First-principles data

Si(100)-(2×1):H surface (one H per dimer atom) after substitution of Br for H at 5.1 sites/nm², recoil ejection of Br from the surface, kick along the outward normal to the Br atom, which has 1 Br-Si bond to the surface and is outermost, 1.18 nm² cell at 0 K by r²SCAN (remark: this method missed its lab check on differences between elements' cohesive energies) → energy cost of removing a neutral bromine atom with all atomic positions fixed 3.59 eV
α-cristobalite SiO2(101) with 4.9 single silanols per nm², recoil ejection of H from the surface, kick along the outward normal to the H atom, which has 1 H-O bond to the surface and is outermost, 1.63 nm² cell at 0 K by HSE06 on r²SCAN geometries (remark: not checked against measurements) → energy cost of removing a neutral hydrogen atom with all atomic positions fixed 5.60 eV
hydroxylated monoclinic HfO2(-111), with 2.3 terminal OH and 2.3 bridging OH per nm², then modified (OH replaced by Cl: 3.1 per nm²), recoil ejection of Cl from the surface, kick along the outward normal to the Cl atom, which has 2 Cl-Hf bonds to the surface and lies 0.28 Å below the highest atom, 1.31 nm² cell at 0 K by HSE06 on r²SCAN geometries (remark: not checked against measurements) → energy cost of removing a neutral chlorine atom with all atomic positions fixed 5.57 eV
Si0.5Ge0.5(100)-(2×1), with one H on each dimer atom, then modified (H replaced by F: 4.9 per nm²), recoil ejection of SiF3 from the surface, kick along the outward normal to the group SiF3 as a whole, which has 1 Si-Ge bond to the surface and whose Si lies 0.89 Å below the highest atom, 1.22 nm² cell at 0 K by r²SCAN+rVV10 on r²SCAN geometries (remark: not checked against measurements) → neutral SiF₃ removal energy at frozen geometry 3.06 eV